r2SCAN predicts that Gd2CoSi2 (space group C2/m, monoclinic) has a magnetic moment per atom of 2.8 Bohr magnetons per atom.